{"compound": "NiAs-type TiSe", "space_group": "P63/mmc", "system": "Te substituting for Se, 1 in 18", "method": "r2SCAN meta-GGA", "energy of substitution [eV]": 1.34}
{"compound": "kesterite AgCuZnSnSe4", "system": "hafnium atom occupying a tin lattice site (Hf_Sn), 1 in 4", "method": "MACE-MPA-0 (machine-learned potential)", "energy of substitution [eV]": -1.86}